Sn3TiS2Se6 (P-3m1) | PET-OMAD-S+D3(BJ) (machine-learned potential) | G_Hill: 26.83 GPa | Young's modulus E in the Hill approximation: 67.97 GPa | stiffness matrix element C11: 117.7 GPa | stiffness matrix element C12: 33.36 GPa | stiffness matrix element C13: 26.99 GPa | stiffness matrix element C33: 56.48 GPa
alpha-berlinite (AlPO4), (0001) biaxial strain, ε = +1% | PBE | a-axis length: 5.107 Å | unit-cell parameter c: 11.15 Å | density: 2.413 g/cc | mean nearest-neighbour distance: 1.585 Å | minimum distance from P to its nearest neighbors: 1.549 Å | longest P–X distance (X = first-shell neighbor): 1.551 Å [lab value: unstrained AlPO4 (C8, quartz type, P3121): a = 4.92, c = 10.91 Å (form stable below 800 C); unstrained AlPO4 (trigonal, P3121): density 2.56 g/cm³ (single crystal, 298 K)]